Simulation summary

Q: What does PBEsol ΔSCF on r²SCAN+rVV10 geometries give for a surface Hf atom (bonded to 5 O, and to 2 F of the adsorbate; 0.8 Å below the adsorbate-free surface's top heavy atom) beside reacted WF6 (split into F5W (on Hf and O) and F (on Hf)) on clean m-HfO₂(1̄11) (coverage 0.76 per nm²) (remark: its lab check passed, but had no case like this; its calibration, in a metal, may not carry over; other products may be lower; less sure for a transition metal in a compound)?
A: The binding energy Eb of the hafnium 4f7/2 level with respect to the vacuum level of the surface without adsorbates (calibrated to one measured line) is 21.78 eV.

Task: estimate the r²SCAN-D4//ωB97X-D3(BJ) result for the Rh(PF₃) + PF₃ dissociation channel of the isolated Rh(PF₃)₂ molecule (remark: not checked against measurements).
Answer: bond strength (BDE, 0 K) 1.81 eV